compound & symmetry & system & method & remark & result \\
\hline
TiTaN$_2$ & I4$_1$/amd & $\mathrm{Mn_{Ta}}$ center, chemically ordered alloy & r2SCAN & not checked against measurements & Mn impurity formation energy, referenced to bulk Mn and bulk Ta 0.56 eV \\
W2C & P-31m & interstitial Be & PBEsol on r²SCAN geometries & not checked against measurements & heat of solution of Be from bulk beryllium 1.66 eV \\
RuSi & Pm$\bar{3}$m & $\mathrm{Al_{Ru}}$ center, Δμ$_i$ ≤ 0 and vacancy E$_f$ ≥ 0 as the only bounds on the rich limits, no limits from other compounds & optB86b-vdW on r²SCAN geometries & not checked against measurements; may not be converged with the cell's size & defect formation energy of dissolved Al, Ru-rich chemical potentials, bulk Al reference 2.34 eV; defect formation energy of dissolved Al, Si-rich chemical potentials, bulk Al reference 1.74 eV \\
TaN & P$\bar{6}$2m & B at a vacancy trap on the N sublattice, vacancy creation plus B insertion beside 5 Ta, B$_2$H$_6$ dissociating to supply B and give off H$_2$, removed N at the pure element's chemical potential & r²SCAN+rVV10 on rescaled r²SCAN geometries & not checked against measurements & heat of solution without zero-point correction 2.58 eV; heat of solution with the ZPE correction calculated in r2SCAN 2.27 eV \\
an extra Rh atom in amorphous SiO2 with one OH group to six Si & - & charge +1, Fermi level at mid-gap, mean over cells' lowest sites & HSE06 on r²SCAN geometries & not checked against measurements; the glass is a bond-switching model & insertion energy relative to an isolated Rh atom -2.08 eV \\
Mo$_2$C & Pbcn & $\mathrm{Ge_{Mo}}$ center & PBEsol on r²SCAN geometries & not checked against measurements & Ge impurity formation energy, referenced to bulk Ge and bulk Mo 2.75 eV \\
TiAl & P4/mmm & Br trapped at a vacancy of Al, Br next to 8 Ti and 4 Al, including the vacancy's formation, Br taken from Br2 gas, removed Al referred to the pure element & r²SCAN+rVV10 on rescaled r²SCAN geometries & not checked against measurements; run without spin, though r2SCAN would give the crystal moments & heat of solution without zero-point correction 2.10 eV; heat of solution with the ZPE correction calculated in r2SCAN 2.11 eV \\
Ni2Si & Pnma & Ir on Si's site, rich limits set by the pure elements or spontaneous vacancies, ignoring other compounds & PBEsol on r²SCAN geometries & not checked against measurements & defect formation energy of dissolved Ir, Ni-rich chemical potentials, bulk Ir reference 1.00 eV; defect formation energy of dissolved Ir, Si-rich chemical potentials, bulk Ir reference 2.88 eV \\
TiC & Fm$\bar{3}$m & $\mathrm{Fe_{C}}$ center & PBEsol on r²SCAN geometries & not checked against measurements & solution energy of Fe relative to bulk Fe and diamond 4.45 eV \\
amorphous SiOₓ with x = 1.75 (modelled as Si40O70) & - & one He atom, at one cell's lowest site, centred 3.13 Å from the nearest atom of the undisturbed glass, closest contact He to O 3.12 Å & rev-vdW-DF2 on r²SCAN+rVV10 geometries & not checked against measurements; the glass is a bond-switching model & insertion energy (from the gas phase, negative when bound) -0.06 eV \\
NbSi$_2$ & P6$_2$22 & $\mathrm{Li_{i}}$ center & r2SCAN & not checked against measurements & heat of solution of Li from bulk lithium 2.38 eV \\
Tl atom dissolved interstitially in amorphous Al$_2$O$_3$ & - & charge state q = +3, electron chemical potential at midgap, average over the cells' most stable sites & r2SCAN & not checked against measurements; a learned potential made the glass & insertion energy relative to bulk Tl 5.03 eV; insertion energy relative to an isolated Tl atom 2.95 eV \\
NbB2 & P6/mmm & interstitial In & RPBE on r²SCAN geometries & not checked against measurements; it pushes an atom of B off its site & heat of solution of In from bulk indium 12.03 eV \\
AuAl2 & Fm-3m & P trapped at a vacancy of Al, P next to 4 Au and 6 Al, including the vacancy's formation, P taken from P2 gas, removed Al referred to the pure element & PBEsol on rescaled r²SCAN geometries & not checked against measurements & heat of solution without zero-point correction 0.06 eV; heat of solution with the ZPE correction calculated in r2SCAN 0.08 eV \\
IrSi & Pnma & F at a vacancy trap on the Si sublattice, F neighboring 4 Ir, incl. Si vacancy formation, μ_F from F$_2$(g), μ_Si from pure Si & r²SCAN+rVV10 on rescaled r²SCAN geometries & not checked against measurements & heat of solution without zero-point correction 1.81 eV; heat of solution with the ZPE correction calculated in r2SCAN 1.81 eV \\
Fe & Im$\bar{3}$m & Cl at a vacancy trap site, ferromagnetic state, Cl–Fe coordination number 14, including the cost of creating the vacancy, Cl from gaseous Cl$_2$ & PBEsol on rescaled RPBE geometries & not checked against measurements & heat of solution without zero-point correction 2.32 eV; dissolution energy with RPBE zero-point correction 2.32 eV \\
Nb4N3 & I4/mmm & Ni on N's site, the lowest of the inequivalent sites & optB86b-vdW on r²SCAN geometries & not checked against measurements & solution energy of Ni relative to bulk Ni and N$_2$ 4.93 eV \\
TiSi$_2$ & Cmcm & $\mathrm{Br_{i}}$ center, energetically most favorable site, Br dislodges Si and takes its place, 6 Ti and 7 Si around Br, host Si moved off regular sites, for HBr decomposing to dissolved Br and free H$_2$ & RPBE on rescaled r²SCAN geometries & not checked against measurements; the lowest interstitial has a host atom off its site, which may take a high barrier to reach & heat of solution without zero-point correction 7.72 eV; heat of solution with the ZPE correction calculated in r2SCAN 7.72 eV \\
RuTi & Pm$\bar{3}$m & $\mathrm{Hf_{Ti}}$ center & r2SCAN & not checked against measurements & Hf impurity formation energy, referenced to bulk Hf and bulk Ti 0.25 eV \\
Ta$_2$AlC & P6$_3$/mmc & $\mathrm{Li_{i}}$ center & r2SCAN & not checked against measurements & heat of solution of Li from bulk lithium 1.60 eV \\
amorphous MgAl2O4 & - & one triplet O2 molecule, at one cell's lowest site, centred 2.22 Å from the nearest atom of the undisturbed glass, closest contact O to O 2.44 Å & r²SCAN on r²SCAN+rVV10 geometries & not checked against measurements; a learned potential made the glass; the search can miss sites where the gas takes an electron or reacts & insertion energy (from the gas phase, negative when bound) 1.64 eV \\
IrO$_2$ & P4$_2$/mnm & N at a vacancy trap on the Ir sublattice, N in a 1O shell, host O pushed off the lattice, vacancy formation included, source NH$_3$, product H$_2$, removed Ir as the pure element & RPBE on rescaled r²SCAN geometries & not checked against measurements & heat of solution without zero-point correction 4.71 eV; heat of solution with the ZPE correction calculated in r2SCAN 4.36 eV \\
TaB$_2$ & P6/mmm & C at a vacancy trap on the Ta sublattice, C coordinated to 3 B, host B displaced off-site, vacancy formation energy included, C referenced to diamond and removed Ta to elemental Ta & RPBE on rescaled r²SCAN geometries & not checked against measurements; the real crystal is probably full of vacancies, unlike this ideal one & heat of solution without zero-point correction 4.49 eV \\
P atom dissolved interstitially in amorphous Ti$_{38}$B$_{25}$N$_{37}$ & - & largest-void insertion with ionic relaxation, mean of the per-site values & PBEsol on r²SCAN geometries & not checked against measurements; a learned potential made the glass & insertion energy relative to bulk P 0.31 eV \\
Ta$_2$N & P$\bar{3}$1m & Br at a vacancy trap on the N sublattice, energetically preferred N site, Br adjacent to 6 Ta and 3 N, includes forming the vacancy, Br$_2$ gas as the bromine source, removed atom going to pure nitrogen & r²SCAN+rVV10 on rescaled r²SCAN geometries & not checked against measurements & heat of solution without zero-point correction 8.64 eV; heat of solution with the ZPE correction calculated in r2SCAN 8.67 eV \\
OsAl & Pm$\bar{3}$m & $\mathrm{K_{Os}}$ center, Δμ$_i$ ≤ 0 and vacancy E$_f$ ≥ 0 as the only bounds on the rich limits, no limits from other compounds & PBEsol on r²SCAN geometries & not checked against measurements & defect formation energy of dissolved K, Os-rich chemical potentials, bulk K reference 5.20 eV; defect formation energy of dissolved K, Al-rich chemical potentials, bulk K reference 4.49 eV \\
RhSi & Pnma & Sn on Si's site & r2SCAN & not checked against measurements & Sn impurity formation energy, referenced to bulk Sn and bulk Si 1.38 eV \\
NbN & P$\bar{6}$m2 & $\mathrm{Pt_{N}}$ center, Δμ$_i$ ≤ 0 and vacancy E$_f$ ≥ 0 as the only bounds on the rich limits, no limits from other compounds & RPBE on r²SCAN geometries & not checked against measurements & defect formation energy of dissolved Pt, Nb-rich chemical potentials, bulk Pt reference 6.32 eV; defect formation energy of dissolved Pt, N-rich chemical potentials, bulk Pt reference 8.23 eV \\
RhAl & Pm$\bar{3}$m & $\mathrm{Ir_{Al}}$ center, Δμ$_i$ ≤ 0 and vacancy E$_f$ ≥ 0 as the only bounds on the rich limits, no limits from other compounds & PBEsol on r²SCAN geometries & not checked against measurements & defect formation energy of dissolved Ir, Rh-rich chemical potentials, bulk Ir reference 1.10 eV; defect formation energy of dissolved Ir, Al-rich chemical potentials, bulk Ir reference 3.03 eV \\
glassy Na$_2$Si$_2$O$_5$ & - & one N2 molecule, lowest-energy interstitial site of one cell, centre 2.85 Å from the nearest pristine host atom, shortest contact with the host N···Na 2.45 Å & r²SCAN on r²SCAN+rVV10 geometries & not checked against measurements; a learned potential made the glass & insertion energy (from the gas phase, negative when bound) 0.09 eV \\
extra Sb atom in organosilicate glass (SiCOH) with one methyl group to three Si & - & charge state q = +1, electron chemical potential at midgap, average over the cells' most stable sites & r2SCAN & not checked against measurements; the glass is a bond-switching model & insertion energy relative to bulk Sb 2.82 eV; insertion energy relative to an isolated Sb atom 0.28 eV \\
amorphous InGaZnO4 & - & one Ar atom, at one cell's lowest site, centred 1.12 Å from the nearest atom of the undisturbed glass, closest contact Ar to O 2.69 Å & rev-vdW-DF2 on r²SCAN+rVV10 geometries & not checked against measurements; a learned potential made the glass; bonds of the glass change & insertion energy (from the gas phase, negative when bound) 1.66 eV \\